r2SCAN+rVV10 run on AlZn₅La₂ (space group Cmcm) finished: E_f = -0.39 eV per atom